Calculated properties

CaTi2O5 (space group C2) by DFT (r2SCAN) (remark: has imaginary modes) → clamped-ion dielectric permittivity ε(∞) 4.88, refractive index (RI) 2.21, optical birefringence 0.166, below-gap reflectance 0.142, electronic polarizability αe 12.8 Å³ per formula unit, largest ωLO among the polar modes 886 1/cm
rhombohedral Mg2PSe (space group R3m, rhombohedral), at 300 kelvin by DFT (r2SCAN) → cutoff frequency for 50% of the phonon heat transport 85 1/cm, cutoff frequency for 90% of the phonon heat transport 172 1/cm
hexagonal Ir (space group P63/mmc, hexagonal) by PBEsol + spin-orbit coupling → phonon energy ħω below which 50% of the resistivity ρ(77 K) arises 17 meV
hexagonal MgB2 by HSE06 + spin-orbit coupling → Sa (undoped, 300 K) 3 μV K⁻¹, Sa (undoped, 600 K) 7 μV K⁻¹, Sa (undoped, 900 K) 10 μV K⁻¹, Seebeck coefficient along c at zero doping and T = 300 K 1 μV K⁻¹, Seebeck coefficient along c at zero doping and T = 600 K 3 μV K⁻¹, Seebeck coefficient along c at zero doping and T = 900 K 4 μV K⁻¹